First-principles data

Q: What does r2SCAN meta-GGA give for Rb₂MnH₅ (P4/mmm)?
A: The me* in the ab plane is 0.73 m₀.

Q: What does r2SCAN meta-GGA give for Hf₃C₂ (R3̄m)?
A: The calculated VBM–CBM gap is 0.00 eV.

Task: estimate the r2SCAN meta-GGA result for BaSnGe₃O₉ (P6̄c2).
Answer: Ge 4s PDOS per atom integrated over occupied states 0.5, barycentre of the filled part of the Ge 4s band referenced to the valence band edge Ev -7.11 eV, Ge 4p PDOS per atom integrated over occupied states 1.0, barycentre of the filled part of the Ge 4p band referenced to the valence band edge Ev -3.80 eV, O 2p PDOS per atom integrated over occupied states 5.1 and barycentre of the filled part of the O 2p band referenced to the valence band edge Ev -2.03 eV

Task: estimate the r2SCAN meta-GGA result for PrV2O6(IO3) (Pbcm).
Answer: me* 5.10 m₀